Compound  Symmetry  Functional  Result  experiment
BaTe4O9  C2/c, no. 15  r²SCANh  formation energy -1.4 eV/atom  -
NaYbP2S6  P-1  GGA-PBEsol  lattice constant a 6.862 Å; lattice constant b 7.074 Å; lattice constant c 8.963 Å; cell angle α 87.51 degrees; cell angle β 87.75 degrees; cell angle γ 89.31 degrees  -
double perovskite barium yttrium tantalate  Fm-3m, no. 225  HSE06+D3  electronic permittivity 4.07  -
Sn5Cu6  C2/c, no. 15  HSE06+D3  formation energy -0.1 eV/atom  formation enthalpy = -77.4 kJ/mol (η', 298 K)